Calculated properties

## AlCo2Ir2V2Zn [P-4m2, tetragonal]
r2SCAN + spin-orbit coupling results
MAE/V: 3.37 MJ/m³
anisotropy energy E_ani: 1.1 meV per magnetic atom

## Al4Fe8Y [I4/mmm, tetragonal]
r2SCAN + spin-orbit coupling results
MAE/V: 0.0030 MJ/m³
anisotropy energy E_ani: 0.0004 meV per magnetic atom